Calculated properties

With r2SCAN+U, we obtain for Na₂Co₅Mo₄O₁₆Cl₄ in P1̄ a saturation magnetisation μ_0M_s of 0.22 T.